β-gallium(III) oxide, fluorine-iron pair (FO–FeGa), charge 0, spin 2, on the O site with 3 Ga at a mean 1.91 Å and the Ga site with 6 O at a mean 2.00 Å, about C1 symmetry, nucleus: Ga with 4 O at 1.81 to 1.86 Å, 3.37 Å from the atom with the most spin by PBEsol on HSE06 geometries (remark: the isotropic part lacks core polarization) → isotropic hf interaction constant a of ⁶⁹Ga 12.4 MHz, ⁶⁹Ga anisotropic hyperfine parameter b (A∥ = a + 2b) 0.84 MHz
CuAu-type GaInAs2, tellurium-vacancy pair (TeAs–VIn), (001) layers occupied alternately by In and Ga (in practice a mostly random solid solution), charge q = -2 by r²SCAN (remark: such values missed their lab check; one k-point can split like atoms by about 0.3 eV) → initial-state shift in As 3d core-electron binding energy (ΔCEBE) from its perfect-crystal value, for a single atom 2.8 Å from the defect center -0.92 eV, initial-state As 3d core-level binding-energy shift relative to the perfect crystal, averaged over 2 atoms 2.9 Å from the defect center -0.90 eV, initial-state As 3d core-level binding-energy shift relative to the perfect crystal, averaged over 2 atoms 4.3 Å from the defect center -0.37 eV
O vacancy with 2 added F atoms near the amorphous La2O3/amorphous SiO2 interface, distance from interface 1 into the amorphous La2O3: 0.5 Å by HSE (remark: one site in one model; not checked against measurements) → EB (positive = exothermic binding) from 2 atomic F, same charge 0 on both sides of the reaction 11.57 eV, EB (positive = exothermic binding) from 2 atomic F, midgap EF in a-La2O3 11.57 eV, total binding energy with respect to 2 isolated F atoms (positive = stable), Fermi level at the a-La2O3 conduction band edge 13.77 eV
H3O⁺-mediated Si–O bond hydrolysis in Si(OSiH3)F2–OSiH3 (SiO2 cluster model) in aqueous solution, +1 explicit H2O, [etchant] = 1 M, associative route by ωB97M-V/SMD//B3LYP-D4 (remark: this method missed its lab check; with so few waters the separated reactants lie too high, so the etchant seems too reactive) → ΔG(separated reactants → reactant complex) at 25 °C 40.1 kJ/mol, ΔG(INT1, adduct) at 25 °C relative to separated reactants 83.6 kJ/mol, G(TS2) − G(separated reactants) for H transfer at 25 °C 105.3 kJ/mol, Gibbs free energy of the second intermediate (adduct) relative to the separated reactants at 25 °C 87.8 kJ/mol, Gibbs free energy of the third intermediate (adduct) relative to the separated reactants at 25 °C 88.5 kJ/mol, free energy of the H-transfer transition state TS3 relative to the isolated reactants at 25 °C 100.1 kJ/mol